1. amorphous Al2O3 with 7.2 OH per nm², reaction O-H* + Ru(tmm)(CO)3 → O-Ru(CO)3(tmm·H)* (Ru(tmm)(CO)3 = tricarbonyl(trimethylenemethane)ruthenium) at a full inhibitor layer of (dimethylamino)trimethylsilane (bound by SiMe3(NMe2) + H* → SiC3H9* + C2H7N; 2.7 per nm²), 1.11 nm² cell, gas at 10 Pa: transition-state theory on rev-vdW-DF2//r²SCAN+rVV10 (remark: not checked against measurements; one patch of a glass that a learned potential made; the slab has a lower form; with estimated vibrations) Arrhenius activation energy for reaction from the adsorbed state (250 °C) 2.79 eV, log10 of the surface reaction rate constant relative to the adsorbed state, k in s⁻¹, T = 250 °C -14.9, decadic logarithm of the reverse reaction rate constant, k in s⁻¹, at 250 °C 6.3, log10 of forward reaction events per site per second at 250 °C, disregarding the reverse reaction -23.8
2. SiI adsorption on Ru/Si-terminated CsCl-type RuSi(110): rev-vdW-DF2 shortest interfacial Si–Ru bond, adsorbate Si to surface Ru 2.31 Å, shortest adsorbate-surface Si-Si bond length 2.77 Å, intra-adsorbate Si–I bond length 2.45 Å
3. ditantalum silicide (Ta2Si) (space group #140), oxygen displaced off-center from the silicon lattice site: RPBE + defect scattering theory (remark: not checked against measurements; spin-orbit coupling would change it) direction-averaged residual resistivity per atomic percent in the dilute limit 33.4 μΩ cm per at.%
4. low-density amorphous structure of InGaZnO4 at 4.75 grams per cubic centimetre, Zn atom (bonded to 4 O; 3.70 Å from the defect) at interstitial H (charge -1; as a hydroxyl; nearest metals Ga at 2.5 Å, Zn at 2.5 Å, Ga at 2.9 Å, Zn at 2.9 Å and Zn at 3.2 Å): LAK on r²SCAN geometries (remark: such values missed their lab check; a learned potential made the glass; metals trap two of the electrons, and in HSE06 such forms are almost never as stable as charge +1; includes a lasting rearrangement of the glass) ⁶⁷Zn quadrupolar coupling constant C_Q 37.6 MHz
5. CH2CHCCH on Al-terminated θ-CuAl2(001): optB88-vdW//rev-vdW-DF2 (remark: the same calculation in rev-vdW-DF2 missed its lab check) adsorption energy E_ads (negative = bound) -2.71 eV, formation energy w.r.t. CH4(g) + H2(g) 4.08 eV
6. zinc-blende SiC (3C, F-43m) with 3.7% N substitution on the Si sublattice (1.8×10²¹ dopants/cm³), periodic array of neutral dopants, at the undoped r2SCAN lattice, site symmetry 3m, no spin-orbit coupling: DFT-r2SCAN (remark: not checked against measurements; the valence band edge is ill-defined) calculated average energy above Ev of the dopant-induced gap band in the minority-spin channel 0.30 eV, calculated lower edge of the minority-spin impurity band in the gap relative to the VBM -0.30 eV, calculated highest energy of the dopant-induced gap band in the minority spin channel with respect to the VBM 0.69 eV, in-gap impurity band (IB) occupancy for minority spin 100 %, fraction of the minority-spin in-gap impurity band localized on N 20 %, projection of the spin-down (minority) in-gap impurity band onto the atoms adjacent to N 26 %
7. gas-phase dissociative electron attachment e⁻ + GaMe3(PMe3) → GaMe2(PMe3)⁻ + CH3: ωB97M-V//ωB97X-D3(BJ) (remark: not checked against measurements) thermodynamic threshold energy at 0 K 2.80 eV
8. surface reaction CH3C(CH)CH2_ads → CH3C(CH)CH_ads + H_ads on Al3Sc(111), Al/Sc termination: harmonic transition-state theory on RPBE//rev-vdW-DF2 log10 k_fwd (s⁻¹) at 200 °C 8.6, log10 k_fwd (s⁻¹) at 300 °C 9.4, log10 k_fwd (s⁻¹) at 400 °C 9.9, log10 of the reverse reaction rate per site in s⁻¹ at unit coverages and 300 °C 5.2
9. one Co atom on free-standing monolayer GaSe with one Se vacancy in the upper face: r²SCAN+rVV10 (remark: this method missed its lab check) binding energy at the most stable site, relative to the free atom (positive = bound) 5.00 eV, penetration transition-state energy vs. free atom -2.24 eV, adsorption energy at the most stable site relative to bulk Co, negative if more stable than the bulk -0.10 eV, E_f of the penetration transition state (μ_Co = bulk Co) 2.65 eV, energy at the most stable site relative to an adatom on the pristine sheet -3.14 eV, transition-state energy of through-layer migration, adatom on the pristine layer as reference -0.38 eV
10. amorphous indium gallium zinc oxide with an atomic ratio of In:Ga:Zn = 2:2:1, In atom (with a share of the trapped electrons; neighbours O at 2.18, 2.19, 2.22, 2.23 and 2.37 Å; nearest metal In at 2.79 Å; 2.87 Å from the defect) at interstitial H (charge -1; as a hydroxyl; nearest metals Zn at 2.4 Å, Zn at 2.5 Å, In at 2.8 Å, In at 2.9 Å and In at 2.9 Å): HSE06 on r²SCAN geometries (remark: such values missed their lab check, which had only other elements; a learned potential made the glass; metals trap two of the electrons, and in HSE06 such forms are almost never as stable as charge +1; includes a lasting rearrangement of the glass) ¹¹⁵In nuclear quadrupole coupling constant (C_Q) -188 MHz, EFG tensor asymmetry 0.61
11. low quartz (silica), silicon-site beryllium, in the growth that favours it most, with chemical potentials relative to the elements of -4.91 eV for Be and -6.86 eV for Si: r²SCAN with HSE06 band edges + a polaron self-interaction correction (remark: not checked against measurements) formation energy (charge -1, Fermi level at VBM) 6.25 eV, formation energy with the Fermi level at midgap 2.35 eV
12. Pd at the coincidence interface of Cu(111) with bcc Ta(110), one solute atom per 0.78 nm², matched at 14:10 surface cells, rotated by 10.2°, Ta strained by 3.1% and -2.7%: DFT-r2SCAN (remark: not checked against measurements; an idealized interface, with no sites tried inside the Ta; the conductor would break within itself first) free-surface segregation energy in copper, solute on the Cu fracture surface, referenced to a bulk substitutional site (negative if bound) -0.20 eV
13. the gas-phase ligand exchange RuF5 + Al(CH3)3 → Ru(CH3)F4 + Al(CH3)2F: ωB97X-D3(BJ) reacting Ru-F bond length in reactant 1 1.83 Å, Mayer bond order (MBO) of the reactive Ru–F bond in the first reactant 0.89, Hirshfeld charge of Ru in the first reactant 1.02 e, length of the reacting Al–C bond in the second reactant 1.96 Å, Mayer bond order of the reacting Al-C bond in the second reactant 1.05, Hirshfeld atomic charge q(Al) in the second reactant 0.59 e
14. Bi single atom + V_S(top) in free-standing 1H-NbS2 monolayer: r²SCAN+rVV10 on rev-vdW-DF2 geometries (remark: this method missed its lab check; noisy, as this method makes the sheet falsely magnetic) binding energy at the most stable site, relative to the free atom (positive = bound) 2.55 eV, penetration transition-state energy vs. free atom 2.43 eV, energy at the most stable site relative to an adatom on the pristine sheet -0.47 eV, transition-state energy of through-layer migration, adatom on the pristine layer as reference 4.52 eV
15. Si2N2O (space group Cmc21), C on N's site, charge 0, spin 1/2, about C1 symmetry, nucleus: Si with 1 O at 1.62 Å and 3 N at 1.72 to 1.73 Å, 4.44 Å from the atom with the most spin: r²SCAN on HSE06 geometries spin density integrated over the atom's Voronoi cell 0.004 electrons
16. (111)-oriented CoSi2 with a bare surface ending in the atomic planes Si, Co, Si, surface Si atom (bonded to 4 Co and 2 Si, and to C of the adsorbate; 1.4 Å below the adsorbate-free surface's top heavy atom) beside reacted CF2 (split into CF (on Co and Si) and F (on Si)), coverage 0.91 per nm²: r²SCAN on r²SCAN+rVV10 geometries (remark: other products may be lower) atoms-in-molecules (AIM) charge on Si in the ground state 0.95 e, Bader charge of Si with the core hole (hole charge included) -0.16 e
17. hafnon (hafnium silicate), oxygen-site nitrogen, charge +2, spin 1/2, about C1 symmetry, nucleus: Hf with 7 O at 2.01 to 2.46 Å and 1 N at 2.19 Å, 2.19 Å from the atom with the most spin: DFT-HSE06 (remark: a lower, rearranged state exists; the isotropic part lacks core polarization) smallest-magnitude principal value of the ¹⁷⁷Hf hyperfine tensor -11.4 MHz, intermediate-magnitude principal value of the ¹⁷⁷Hf hyperfine tensor -12.6 MHz, largest-magnitude principal value of the ¹⁷⁷Hf hyperfine tensor -13.8 MHz
18. the reactant complex of the gas-phase abstraction Al(CH3)2Cl + CH3 → Al(CH2)(CH3)Cl + CH4, doublet: PW6B95-D3(BJ)//ωB97X-D3(BJ) (remark: not checked against measurements) relative enthalpy ΔH at 298 K (isolated reactants taken as zero) -33.3 kJ mol⁻¹
19. single Ta adatom at a close-packed step of Mo(110): transition-state theory on PBEsol with r²SCAN+rVV10's prefactor (remark: the same calculation in r2SCAN+rVV10 missed its lab check on barriers; the prefactor is assumed, and may be tenfold off) exchange rate per path for step descent at 25 °C 22 s⁻¹, exchange rate per path for step descent at 100 °C 3300 s⁻¹, exchange rate per path for step descent at 250 °C 980000 s⁻¹, exchange rate per path for step descent at 400 °C 2.3e+07 s⁻¹
20. gas-phase dissociation tBuCHO → (CH3)2CCHO + CH3, parent molecule: 2,2-dimethylpropanal: CCSD(T)//ωB97X-D3(BJ) (remark: not checked against measurements) bond cleavage energy at 0 K 3.25 eV
21. Al2O3 on As-terminated GaAs(001), model's 26 Al atoms bonded to four O in the amorphous Al2O3 in a stack: PBEsol on HSE06 geometries (remark: atoms' shifts narrowly missed their lab check; one small model of the interface; the frozen core made Al's shifts 12% off in test molecules) average initial-state Al 2p core-level shift relative to the mean binding energy inside the amorphous Al2O3 0.06 eV, minimum Al 2p binding-energy shift in the initial-state approximation, referenced to the mean line inside the amorphous Al2O3 layer -0.93 eV, maximum initial-state Al 2p XPS chemical shift, measured from the mean peak position inside the amorphous Al2O3 0.66 eV
22. ferroelectric HfO2 (space group Pca2_1) doped with aluminum at 12.5% of the cation sites in clusters of neighboring atoms and compensated by vacancies at 3.12% of the oxygen sites, stress-free, Hf28Al4O62 cell, single domain, axis 1 the long one and 3 along the polarization as counted from fluorite: DFT (LDA) (remark: not checked against measurements) stiffness coefficient C44 88 GPa, stiffness coefficient C55 66 GPa, stiffness coefficient C66 122 GPa
23. gaseous SiMeCl3, name: trichloro(methyl)silane: ωB97M-V//ωB97X-D3(BJ) (remark: not checked against measurements) vertical IE 11.57 eV, adiabatic ionization energy (AIE) 10.74 eV, VDE (anion) 2.42 eV
24. one added water molecule (whole or as two hydroxyls) in amorphous In-Ga-Zn oxide (In:Ga:Zn = 3:1:1), at a site beside a void where it rests at charge 0 as two hydroxyls, with O bonded to In at 2.15 Å, In at 2.19 Å, In at 2.23 Å, and O bonded to Ga at 2.14 Å, In at 2.25 Å, In at 2.32 Å, Fermi level at the conduction band minimum, against water vapour: DFT-r2SCAN (remark: a learned potential made the glass; not checked against measurements, and a related check on crystals missed; without dispersion; one site in one model) defect formation energy, q = 0 -1.34 eV
25. reaction in water in which H2O2, acting with HCl, oxidizes the Si–Ge bond of Si(GeH3)(OH)2-GeH3 (a molecular model of SiGe), 3 further explicit waters, etchant at 1 mol/L, its parts already together, multistep oxidation: ωB97M-V/SMD//B3LYP-D4 (remark: this method missed its lab check; ωB97M-V's barriers for Ge and SiGe are far above those from measured etch rates) gas-phase electronic contribution to the activation free energy at 25 °C 20.8 kJ mol⁻¹, solvation part of ΔG_act (continuum model, T = 25 °C) 20.3 kJ mol⁻¹, ZPE contribution to ΔG‡ at 25 °C -2.0 kJ mol⁻¹, thermal enthalpy contribution to ΔG‡ at 25 °C -0.9 kJ mol⁻¹, entropic barrier −TΔS‡ at 25 °C 57.0 kJ mol⁻¹
26. W/Ru(0001) (single W adatom, 0.25 ML S): r²SCAN+rVV10 (remark: the added element's arrangement is assumed) distance to the closest Ru atom at the transition state for the easiest surface hop 2.24 Å, adatom height at the transition state of the easiest hop, relative to the clean surface's outermost atom 0.14 Å, Bader charge in the transition state (TS) of the easiest hop 0.71 e, absolute Hirshfeld spin moment of the adatom at the saddle point of the easiest hop 0.00 Bohr magnetons
27. O vacancy near the interface of HfO2/SiO2 on Si(001), 1.3 Å into the amorphous SiO2 from interface 4, the lower (001) face of Si against SiO2, at a site bonded to 2 Si: DFT-r2SCAN (remark: one site in one model; shallow levels aren't counted) most stable charge state over the full Si bandgap 0.00 e
28. amorphous indium gallium zinc oxide with an atomic ratio of In:Ga:Zn = 2:1:2, Zn atom (neighbours O at 1.93, 1.98, 2.01 and 2.04 Å; nearest metal Zn at 3.02 Å; 3.02 Å from the defect) at interstitial H (charge +1; as a hydroxyl; nearest metals Ga at 2.4 Å, In at 2.4 Å, In at 2.7 Å, Zn at 2.8 Å and Zn at 3.0 Å): DFT-r2SCAN (remark: not checked against measurements; a learned potential made the glass; without the cell's charged background, about 0.2 eV higher per unit of positive charge; with the core hole its sign may differ) initial-state Zn 1s binding energy relative to the average for zinc in the defect-free film -0.11 eV, change in the atom's initial-state Zn 1s binding energy on introducing the defect 0.50 eV
29. gaseous Ag(allyl), name: (allyl)silver: B2GP-PLYP-D3(BJ)//ωB97X-D3(BJ) (remark: not checked against measurements) vertical IE 7.59 eV, adiabatic ionization energy (AIE) 7.15 eV, vertical electron affinity 0.62 eV, AEA 0.73 eV, VDE (anion) 0.75 eV
30. Cu2O(100) surface bearing 5.6 bridging OH groups per nm², representing the native oxide of copper, reaction [C2H3O2]* + Ru(EtCp)2 → EtCp* + [C2H3O2]Ru(EtCp)* (Ru(EtCp)2 = bis(ethylcyclopentadienyl)ruthenium) at a full inhibitor layer of acetic acid (bound by AcOH + OH* → C2H3O2* + H2O; 5.6 per nm²), less one molecule per cell,, 1.43 nm² cell: optB88-vdW//r²SCAN+rVV10 (remark: not checked against measurements) ΔE, separated reactants → adsorbed products 2.04 eV
31. gas-phase dissociative ionization e⁻ + AlMe2(OEt) → AlMe2 + OEt⁺ (rearranged) + 2 e⁻: ωB97M-V//ωB97X-D3(BJ) (remark: not checked against measurements) thermodynamic threshold energy at 0 K 11.30 eV
32. 3C-SiC (F-43m) with As on 6.25% of the C sites (3.0×10²¹ cm⁻³), periodic array of neutral dopants, at the undoped r2SCAN lattice, no spin-orbit coupling: TASK on r²SCAN geometries (remark: the same calculation in HSE06 missed its lab check; the Fermi level is uncertain) Fermi energy measured from the top of the valence band 2.428 eV